DFT results

tetragonal CuAu2 (space group I4/mmm), Ni dopant on an Au site, substituted fraction x = 1/18 | PBEsol | substitution energy 0.31 eV